Calculated properties

gaseous GaMe2(nBu), name: butyldimethylgallium; G0W0@ωB97X-D3(BJ)//ωB97X-D3(BJ) (remark: not checked against measurements); binding energy of occupied level 14 counted down from the HOMO, degenerate levels counted once 21.8 eV; binding energy of occupied level 15 counted down from the HOMO, degenerate levels counted once 23.0 eV; binding energy of occupied level 16 counted down from the HOMO, degenerate levels counted once 25.1 eV; binding energy of occupied level 17 counted down from the HOMO, degenerate levels counted once 25.3 eV
gaseous GaCl2(NEt2), name: dichloro(diethylamido)gallium; G0W0@ωB97X-D3(BJ)//ωB97X-D3(BJ) (remark: not checked against measurements); binding energy of occupied level 14 counted down from the HOMO, degenerate levels counted once 16.3 eV; binding energy of occupied level 15 counted down from the HOMO, degenerate levels counted once 17.1 eV; binding energy of occupied level 16 counted down from the HOMO, degenerate levels counted once 19.3 eV; binding energy of occupied level 17 counted down from the HOMO, degenerate levels counted once 21.1 eV; binding energy of occupied level 18 counted down from the HOMO, degenerate levels counted once 23.1 eV; binding energy of occupied level 19 counted down from the HOMO, degenerate levels counted once 24.5 eV